{"compound": "ZnBiO3(11-20) slab", "space_group": "R3, rhombohedral", "method": "HSE06, as a correction to r2SCAN+rVV10", "remark": "from the mean of two faces 0.4 eV apart", "IP_HSE06 [eV]": 6.38, "E_vac − EC (HSE06) [eV]": 4.91}
{"compound": "melilite-type CdBa2Ge2O7(0 0 1) slab", "system": "atoms: as cut", "method": "HSE06, as a correction to r2SCAN+rVV10", "IP_HSE06 [eV]": 2.53, "E_vac − EC (HSE06) [eV]": -2.14}
{"compound": "Tl2SnCl6", "space_group": "Fm-3m", "system": "(111) surface", "method": "HSE06, as a correction to r2SCAN+rVV10", "IP_HSE06 [eV]": 7.92, "E_vac − EC (HSE06) [eV]": 4.46}
{"compound": "β-NaFeO2-type ZnGeN2(0 1 0) slab", "method": "HSE06, as a correction to r2SCAN", "IP_HSE06 [eV]": 6.80, "E_vac − EC (HSE06) [eV]": 3.55}
{"compound": "Ho2VO8P(1 0 0) slab", "space_group": "I-4m2, tetragonal", "method": "HSE06, as a correction to r2SCAN", "remark": "4f levels left out", "IP_HSE06 [eV]": 8.74, "E_vac − EC (HSE06) [eV]": 4.06}
{"compound": "MgBe2Te3", "space_group": "Cc", "system": "(101) surface", "method": "HSE06, as a correction to r2SCAN+rVV10", "IP_HSE06 [eV]": 5.78, "hybrid-functional (HSE06) electron affinity at the most stable facet [eV]": 3.02}
{"compound": "GaSbO4(1 0 0) slab", "space_group": "Cmmm, orthorhombic", "method": "HSE06, as a correction to r2SCAN+rVV10", "IP_HSE06 [eV]": 9.44, "E_vac − EC (HSE06) [eV]": 6.39}
{"compound": "InCuGeS4(0 0 1) slab", "space_group": "I-4, tetragonal", "method": "HSE06, as a correction to r2SCAN+rVV10", "IP_HSE06 [eV]": 6.04, "hybrid-functional (HSE06) electron affinity at the most stable facet [eV]": 4.09}
{"compound": "ZnIn2SiAs4", "space_group": "I-42m", "system": "(110) surface", "method": "HSE06, as a correction to r2SCAN+rVV10", "remark": "from the mean of two faces 0.3 eV apart", "IP_HSE06 [eV]": 5.33, "hybrid-functional (HSE06) electron affinity at the most stable facet [eV]": 4.16}
{"compound": "chalcopyrite GaAgSe2(1 1 0) slab", "space_group": "I-42d, tetragonal", "method": "HSE06, as a correction to r2SCAN+rVV10", "IP_HSE06 [eV]": 6.01, "E_vac − EC (HSE06) [eV]": 4.58}
{"compound": "Sn4PbTe5(1 1 0) slab", "space_group": "I4/mmm, tetragonal", "method": "HSE06, as a correction to r2SCAN+rVV10", "remark": "about 0.7 eV more on a face of like energy", "IP_HSE06 [eV]": 4.03, "E_vac − EC (HSE06) [eV]": 3.68}
{"compound": "SiS2", "space_group": "P42/nmc", "system": "(001) surface", "method": "HSE06, as a correction to r2SCAN+rVV10", "IP_HSE06 [eV]": 6.23, "E_vac − EC (HSE06) [eV]": 3.72}